Calculated properties

[r2SCAN] zinc-doped InSb (F-43m) with a dopant concentration of 9.0×10²⁰ atoms/cm³ (6.25% of the indium replaced), uncharged dopants in a regular array, lattice held at its r2SCAN+rVV10 size and shape before doping, -43m symmetry at the dopant (remark: not checked against measurements): mean nearest-neighbor distance of Zn = 2.658 Å, displacement of Zn from the lattice site = 0.00 Å, mean nearest-neighbor distance of the replaced atom in the undoped host = 2.824 Å